With PET-OMat-S (machine-learned potential), we obtain for Ba2MgS2Br2 (I4/mmm) (-1% biaxial strain in the (100) plane) an E(ε) − E(0) of 1.350 meV/atom and a half-trace of the in-plane stress tensor (compression negative) of -0.730 GPa.